{"formula": "Au₄SnSb", "sg": "P4mm, tetragonal", "xc": "GGA-PBEsol", "volume per atom [Å3/atom]": 20.2}
{"formula": "ordered BeS₀.₅Se₀.₅", "sg": "P4̄m2, tetragonal", "xc": "HSE06+BSE", "n_BSE(589 nm)": 2.556}